Calculated properties

DFT-HSE06 gives a (110) slab of ordered Si0.5Sn0.5 (#199) (10.1 Å thick hydrogen-passivated film) (remark: doubtful: it includes the strain energy of another functional's geometry) a surface energy relative to the bulk and H2 molecules of 0.242 J/m².

SevenNet-0 (machine-learned potential) gives the (010) surface of GeSi5 (P21/m) (7.7 Å film, hydrogen-capped) a surface energy relative to the bulk and H2 molecules of 0.029 J/m².

DFT-HSE06 predicts that a (110) slab of Ge2 Sn1 (#74) (11.9 Å thick hydrogen-passivated film) (remark: doubtful: it includes the strain energy of another functional's geometry) has a surface energy relative to the bulk and H2 molecules of 0.323 J/m².

vdW-DF3-opt2 gives a (100) slab of C1 Ge3 Si2 (#119) (7.4 Å thick hydrogen-passivated film) (remark: doubtful: it includes the strain energy of another functional's geometry) a surface energy relative to the bulk and H2 molecules of -0.074 J/m².

DFT (LDA) predicts that a (10-11) slab of hexagonal diamond silicon (#194) (13.2 Å thick hydrogen-passivated film) (remark: doubtful: it includes the strain energy of another functional's geometry) has a surface energy relative to the bulk and H2 molecules of 0.221 J/m².

PET-MAD-S 1.6 (machine-learned potential) gives the (010) surface of Ge5Si (P21/m) (6.0 Å film, hydrogen-capped) a surface energy relative to the bulk and H2 molecules of 0.396 J/m².

r2SCAN+SOC gives a (001) slab of Ge4 Sn3 (#12) (12.8 Å thick hydrogen-passivated film) (remark: doubtful: it includes the strain energy of another functional's geometry) a surface energy relative to the bulk and H2 molecules of 0.486 J/m².

DFT-r2SCAN predicts that the (100) surface of Ge (P43212) (5.9 Å film, hydrogen-capped) has a surface energy relative to the bulk and H2 molecules of 0.360 J/m².

DFT-HSE06 gives a (10-10) slab of ordered Sn0.5Ge0.25Si0.25 (#164) (14.6 Å thick hydrogen-passivated film) (remark: doubtful: it includes the strain energy of another functional's geometry) a surface energy relative to the bulk and H2 molecules of 0.001 J/m².

r2SCAN+rVV10 gives a (110) slab of ordered Sn0.25Si0.25Ge0.5 (#44) (11.8 Å thick hydrogen-passivated film) (remark: doubtful: it includes the strain energy of another functional's geometry) a surface energy relative to the bulk and H2 molecules of 0.421 J/m².

DFT-PBEsol predicts that a (100) slab of ordered Sn0.25Ge0.75 (#10) (6.8 Å thick hydrogen-passivated film) (remark: doubtful: a label or description may not fit the structure that was computed) has a surface energy relative to the bulk and H2 molecules of 0.306 J/m².